{"formula": "α-alumina", "sg": "R-3c", "case": "complex of Si on the Al site and interstitial H (Si(Al)–H(i)), net magnetization 1 μB (q = +1), 0 μB (q = 0), metastable geometry for q = +1", "xc": "HSE", "remark": "one charge is never the lowest (negative U); such values missed their lab check", "relaxation energy (charge +1, from the geometry of charge 0) [eV]": 2.22, "Huang Rhys factor (charge +1, from the geometry of charge 0)": 24, "effective phonon energy (charge +1, along the +1/0 configuration coordinate) [meV]": 90, "relaxation energy (charge 0, from the geometry of charge +1) [eV]": 2.80, "Huang Rhys factor (charge 0, from the geometry of charge +1)": 34, "effective phonon energy (charge 0, along the +1/0 configuration coordinate) [meV]": 79}
{"formula": "diamond cubic silicon", "case": "complex of Au at a substitutional site and Ge at a substitutional site (Au(Si)–Ge(Si)), spin magnetic moments of 2 and 3 μB in charge states +1 and 0, respectively", "xc": "HSE", "remark": "the spin is unsure; such values missed their lab check", "relaxation energy (charge +1, from the geometry of charge 0) [eV]": 0.10, "Huang Rhys factor (charge +1, from the geometry of charge 0)": 5.0, "effective phonon energy (charge +1, along the +1/0 configuration coordinate) [meV]": 20, "relaxation energy (charge 0, from the geometry of charge +1) [eV]": 0.10, "Huang Rhys factor (charge 0, from the geometry of charge +1)": 4.9, "effective phonon energy (charge 0, along the +1/0 configuration coordinate) [meV]": 20}
{"formula": "ZB gallium arsenide", "case": "complex of an As vacancy and interstitial H (V(As)–H(i)), spin magnetic moments of 1 and 0 μB in charge states +1 and 0, respectively", "xc": "DD-r2SCAN", "remark": "one charge is never the lowest (negative U); such values missed their lab check", "relaxation energy (charge 0, from the geometry of charge +1) [eV]": 0.76}
{"formula": "wurtzite aluminum nitride", "case": "As on the Al site (As(Al)), spin magnetic moments of 1 and 0 μB in charge states -1 and -2, respectively", "xc": "DD-r2SCAN", "remark": "one charge is never the lowest (negative U); such values missed their lab check", "relaxation energy (charge -1, from the geometry of charge -2) [eV]": 0.96, "Huang Rhys factor (charge -1, from the geometry of charge -2)": 19, "effective phonon energy (charge -1, along the -1/-2 configuration coordinate) [meV]": 45, "relaxation energy (charge -2, from the geometry of charge -1) [eV]": 1.06, "Huang Rhys factor (charge -2, from the geometry of charge -1)": 21, "effective phonon energy (charge -2, along the -1/-2 configuration coordinate) [meV]": 45}
{"formula": "4H-silicon carbide", "sg": "P63mc", "case": "complex of N on the C site and a C vacancy (N(C)–V(C)), C h site and C k site, spin polarization 0 μB at q=+1, 1 μB at q=0, metastable atomic arrangement at q=0", "xc": "r²SCAN", "remark": "such values missed their lab check", "relaxation energy (charge +1, from the geometry of charge 0) [eV]": 0.66, "Huang Rhys factor (charge +1, from the geometry of charge 0)": 19, "effective phonon energy (charge +1, along the +1/0 configuration coordinate) [meV]": 32, "relaxation energy (charge 0, from the geometry of charge +1) [eV]": 0.55, "Huang Rhys factor (charge 0, from the geometry of charge +1)": 16, "effective phonon energy (charge 0, along the +1/0 configuration coordinate) [meV]": 30}
{"formula": "wurtzite GaN", "sg": "P63mc", "case": "interstitial Ta, net spin 1 μB at charge +2 and 0 μB at charge +1, in a metastable form at charge +2", "xc": "HSE", "remark": "the same atoms are lower as another defect; such values missed their lab check", "relaxation energy (charge +2, from the geometry of charge +1) [eV]": 0.75, "Huang Rhys factor (charge +2, from the geometry of charge +1)": 38, "effective phonon energy (charge +2, along the +2/+1 configuration coordinate) [meV]": 17, "relaxation energy (charge +1, from the geometry of charge +2) [eV]": 0.81, "Huang Rhys factor (charge +1, from the geometry of charge +2)": 38, "effective phonon energy (charge +1, along the +2/+1 configuration coordinate) [meV]": 18}
{"formula": "m-hafnium oxide", "case": "complex of S on the O site and an O vacancy (S(O)–V(O)), first O site 3-coordinate by Hf, mean 2.08 Å, second O site 3-coordinate by Hf, mean 2.08 Å, spin-only moments 1 μB (charge +3) and 0 μB (charge +2), charge +3 in a higher-lying local minimum", "xc": "r²SCAN", "remark": "it has rearranged away from the named sites; one charge is never the lowest (negative U); from an extrapolated curve; such values missed their lab check", "relaxation energy (charge +3, from the geometry of charge +2) [eV]": 0.78, "Huang Rhys factor (charge +3, from the geometry of charge +2)": 25}
{"formula": "bixbyite In2O3", "sg": "Ia-3", "case": "As on O's site, net spin 0 μB at charge +5 and 1 μB at charge +4, in a metastable form at charge +5", "xc": "HSE", "remark": "it has rearranged away from the named sites; one charge is never the lowest (negative U); an unsure charge correction; such values missed their lab check", "relaxation energy (charge +5, from the geometry of charge +4) [eV]": 1.64}
{"formula": "monoclinic zirconia", "case": "vanadium on the Zr site, spin magnetic moments of 2 and 3 μB in charge states -1 and -2, respectively", "xc": "r²SCAN", "remark": "from an extrapolated curve; such values missed their lab check", "relaxation energy (charge -2, from the geometry of charge -1) [eV]": 0.88, "Huang Rhys factor (charge -2, from the geometry of charge -1)": 22}
{"formula": "IGZO (InGaZnO4)", "sg": "P2/m", "case": "complex of N on the O site and Si on the Ga site (N(O)–Si(Ga)), cation-ordered structure, O site coordinated by 2 Ga + 2 Zn (mean distance 2.03 Å), total magnetic moment 1 μB for q = +3 and 0 μB for q = +2", "xc": "HSE", "remark": "the pair isn't bound at some charges; from an extrapolated curve; such values missed their lab check", "relaxation energy (charge +3, from the geometry of charge +2) [eV]": 1.54, "Huang Rhys factor (charge +3, from the geometry of charge +2)": 48}
{"formula": "alpha-quartz silica", "sg": "P3221", "case": "complex of Ga on the Si site and Zr on the Si site (Ga(Si)–Zr(Si)), net magnetization 2 μB (q = +1), 1 μB (q = 0), metastable geometry for q = 0", "xc": "DD-r2SCAN", "remark": "it has rearranged away from the named sites; the same atoms are lower as another defect; such values missed their lab check", "relaxation energy (charge +1, from the geometry of charge 0) [eV]": 1.96, "relaxation energy (charge 0, from the geometry of charge +1) [eV]": 2.74}
{"formula": "β-Si3N4", "sg": "P63/m", "case": "C on Si's site next to a vacancy of N, on the N site with 3 Si neighbours at a mean 1.73 Å, net spin 1 μB at charge 0 and 0 μB at charge -1, in a metastable form at charge -1", "xc": "HSE", "remark": "such values missed their lab check", "relaxation energy (charge 0, from the geometry of charge -1) [eV]": 1.73, "Huang Rhys factor (charge 0, from the geometry of charge -1)": 40, "effective phonon energy (charge 0, along the 0/-1 configuration coordinate) [meV]": 39, "relaxation energy (charge -1, from the geometry of charge 0) [eV]": 1.20, "Huang Rhys factor (charge -1, from the geometry of charge 0)": 26, "effective phonon energy (charge -1, along the 0/-1 configuration coordinate) [meV]": 41}
{"formula": "boron nitride (BN)", "sg": "F-43m", "case": "native N interstitial (N(i)), spin magnetic moments of 1 and 0 μB in charge states 0 and -1, respectively", "xc": "r²SCAN", "remark": "such values missed their lab check", "relaxation energy (charge 0, from the geometry of charge -1) [eV]": 0.65, "Huang Rhys factor (charge 0, from the geometry of charge -1)": 5.7, "effective phonon energy (charge 0, along the 0/-1 configuration coordinate) [meV]": 105, "relaxation energy (charge -1, from the geometry of charge 0) [eV]": 0.69, "Huang Rhys factor (charge -1, from the geometry of charge 0)": 6.0, "effective phonon energy (charge -1, along the 0/-1 configuration coordinate) [meV]": 107}
{"formula": "HZO (HfZrO4)", "sg": "Pc", "case": "N on the O site (N(O)), 2Hf+2Zr-coordinated O site (mean 2.19 Å), net spin polarization 0 μB in the +7 charge state and 1 μB in the +6 charge state, +6 state taken in its metastable configuration", "xc": "r²SCAN", "remark": "it has rearranged away from the named sites; one charge is never the lowest (negative U); an unsure charge correction; a lower structure may be missing; from an extrapolated curve; such values missed their lab check", "relaxation energy (charge +6, from the geometry of charge +7) [eV]": 0.85, "Huang Rhys factor (charge +6, from the geometry of charge +7)": 21}
{"formula": "B4 zinc oxide", "case": "Ru on the Zn site (Ru(Zn)), spin magnetic moments of 1 and 0 μB in charge states +3 and +2, respectively", "xc": "HSE", "remark": "such values missed their lab check", "relaxation energy (charge +3, from the geometry of charge +2) [eV]": 0.77, "Huang Rhys factor (charge +3, from the geometry of charge +2)": 22, "effective phonon energy (charge +3, along the +3/+2 configuration coordinate) [meV]": 30, "relaxation energy (charge +2, from the geometry of charge +3) [eV]": 0.86, "Huang Rhys factor (charge +2, from the geometry of charge +3)": 23, "effective phonon energy (charge +2, along the +3/+2 configuration coordinate) [meV]": 32}
{"formula": "monoclinic gallium oxide", "case": "complex of N on the O site and a Ga vacancy (N(O)–V(Ga)), Ga site: 4-fold O coordination, mean distance 1.84 Å, O site: 3-fold Ga coordination, mean distance 1.87 Å, net moment 0 μB (q = -2) and 1 μB (q = -3)", "xc": "HISS", "remark": "one charge is never the lowest (negative U); a lower electronic state was found; the pair isn't bound at some charges; such values missed their lab check", "relaxation energy (charge -2, from the geometry of charge -3) [eV]": 2.50}
{"formula": "diamond-cubic germanium", "sg": "Fd-3m", "case": "complex of Bi at a substitutional site and C at a substitutional site (Bi(Ge)–C(Ge)), spin magnetic moments of 0 and 1 μB in charge states +1 and 0, respectively", "xc": "r²SCAN", "remark": "such values missed their lab check", "relaxation energy (charge +1, from the geometry of charge 0) [eV]": 0.24, "Huang Rhys factor (charge +1, from the geometry of charge 0)": 14, "effective phonon energy (charge +1, along the +1/0 configuration coordinate) [meV]": 18, "effective phonon energy (charge 0, along the +1/0 configuration coordinate) [meV]": 11}
{"formula": "zinc-blende gallium phosphide", "sg": "F-43m", "case": "Cl on the P site (Cl(P)), spin magnetic moments of 1 and 0 μB in charge states +1 and 0, respectively", "xc": "DD-r2SCAN", "remark": "one charge is never the lowest (negative U); from an extrapolated curve; such values missed their lab check", "relaxation energy (charge +1, from the geometry of charge 0) [eV]": 1.41}
{"formula": "hexagonal lanthanum oxide", "case": "vanadium on the La site, spin magnetic moments of 2 and 3 μB in charge states 0 and -1, respectively", "xc": "HSE", "remark": "such values missed their lab check", "relaxation energy (charge 0, from the geometry of charge -1) [eV]": 2.15}
{"formula": "cubic scandium oxide", "sg": "Ia-3", "case": "interstitial H (H(i)), spin magnetic moments of 1 and 0 μB in charge states 0 and -1, respectively", "xc": "r²SCAN", "remark": "one charge is never the lowest (negative U); such values missed their lab check", "relaxation energy (charge 0, from the geometry of charge -1) [eV]": 1.23, "Huang Rhys factor (charge 0, from the geometry of charge -1)": 27, "effective phonon energy (charge 0, along the 0/-1 configuration coordinate) [meV]": 40, "relaxation energy (charge -1, from the geometry of charge 0) [eV]": 1.48, "Huang Rhys factor (charge -1, from the geometry of charge 0)": 30, "effective phonon energy (charge -1, along the 0/-1 configuration coordinate) [meV]": 44}
{"formula": "anatase titanium dioxide", "sg": "I41/amd", "case": "Ti vacancy (V(Ti)), net magnetization 0 μB (q = -2), 1 μB (q = -3), metastable geometry for q = -2", "xc": "HSE", "remark": "one charge is never the lowest (negative U); a lower electronic state was found; from an extrapolated curve; such values missed their lab check", "relaxation energy (charge -3, from the geometry of charge -2) [eV]": 4.28}
{"formula": "cubic Y2O3", "sg": "Ia-3", "case": "Sn on Y's site, on the Y site with 6 O neighbours at a mean 2.28 Å, net spin 1 μB at charge 0 and 0 μB at charge -1", "xc": "r²SCAN", "remark": "one charge is never the lowest (negative U); such values missed their lab check", "relaxation energy (charge 0, from the geometry of charge -1) [eV]": 1.32, "Huang Rhys factor (charge 0, from the geometry of charge -1)": 41, "effective phonon energy (charge 0, along the 0/-1 configuration coordinate) [meV]": 28, "relaxation energy (charge -1, from the geometry of charge 0) [eV]": 1.28, "Huang Rhys factor (charge -1, from the geometry of charge 0)": 38, "effective phonon energy (charge -1, along the 0/-1 configuration coordinate) [meV]": 29}
{"formula": "cuprite (cuprous oxide)", "case": "N on the O site (N(O)), spin magnetic moments of 1 and 0 μB in charge states 0 and -1, respectively", "xc": "HSE", "remark": "such values missed their lab check", "relaxation energy (charge 0, from the geometry of charge -1) [eV]": 0.08, "Huang Rhys factor (charge 0, from the geometry of charge -1)": 5.9, "effective phonon energy (charge 0, along the 0/-1 configuration coordinate) [meV]": 8, "relaxation energy (charge -1, from the geometry of charge 0) [eV]": 0.08, "Huang Rhys factor (charge -1, from the geometry of charge 0)": 6.2, "effective phonon energy (charge -1, along the 0/-1 configuration coordinate) [meV]": 8}
{"formula": "wurtzite beryllium oxide", "sg": "P63mc", "case": "O vacancy (V(O)), net magnetization 1 μB (q = -3), 0 μB (q = -4), metastable geometry for q = -3", "xc": "HSE", "remark": "one charge is never the lowest (negative U); the same atoms are lower as another defect; an unsure charge correction; such values missed their lab check", "relaxation energy (charge -3, from the geometry of charge -4) [eV]": 1.91, "relaxation energy (charge -4, from the geometry of charge -3) [eV]": 1.38}